Computed values

According to r²SCAN on r²SCAN+rVV10 geometries, a free-standing (111) slab of monoclinic (P21/c) Hf₀.₅Zr₀.₅O₂ with 5 cation layers (Hf and Zr in alternate planes, with 4 HF taken up on each face per 49 Å² cell) (remark: not checked against measurements) has a surface energy (mean of both faces, relative to the crystal and free HF at 0 K) of -0.91 J m-2, a ΔE vs. bulk m-phase (P21/c) and free HF at 0 K of -278.6 meV per cation and an average adsorption energy E_ads per HF molecule, referenced to the clean slab (negative if favourable) of -1.775 eV.
According to PBEsol on r²SCAN+rVV10 geometries, a free-standing (100) film of 6 cation layers cut from antipolar orthorhombic (Pbca) HfO2 (indexed on a 10.0 × 5.2 × 5.0 Å cell, at +1.5% biaxial strain, bare) (remark: not checked against measurements; it may have no barrier to the lower form; only metastable) has a surface energy (mean of both faces, relative to the equally strained crystal) of 1.85 J m-2, a total energy referenced to the zero-strain bulk monoclinic phase (space group P21/c) of 583.5 meV per cation and an absolute difference in E_vac between the top and bottom surfaces of 0.00 eV.